[optB88-vdW on rev-vdW-DF2 geometries] unmodified silver (111), ordered monolayer of the phosphonic acid C7H9O3P (R-PO(OH)2 → RPO3H* + ½ H2, R = benzyl) (remark: this kind of calculation missed its lab check): grafting density giving the lowest per-molecule energy (of 3.47, 3.97 and 4.63) = 4.63 molecules/nm²
[BEEF-vdW on rev-vdW-DF2 geometries] bare RuAl(110), ordered monolayer of the alkyne C12H5F17 (R-C≡CH → RCC* + ½ H2, R = 1H,1H,2H,2H-perfluorodecyl) (remark: this kind of calculation missed its lab check; r2SCAN+rVV10's magnetism here may be an artefact): grafting density giving the lowest per-molecule energy (of 2.28, 2.66 and 3.19) = 2.66 molecules/nm²
[rev-vdW-DF2] bare rutile TiO2(110), ordered monolayer of the carboxylic acid C13H10O2 (R-COOH → RCOO* + H*, R = biphenyl-4-yl, H* on a surface anion) (remark: this kind of calculation missed its lab check; sensitive to the slab's thickness; at one density or more, not every molecule is bonded to the surface; at one density or more, protons moved, so the layer isn't quite the equation's product): grafting density giving the lowest per-molecule energy (of 2.61, 3.49 and 5.23) = 2.61 molecules/nm²
[rev-vdW-DF2] pristine (010) surface of β-Ga2O3, ordered monolayer of the carboxylic acid C13H26O2 (R-COOH → RCOO* + H*, R = dodecyl, H* on a surface anion) (remark: this kind of calculation missed its lab check): grafting density giving the lowest per-molecule energy (of 1.46, 2.91 and 4.37) = 1.46 molecules/nm²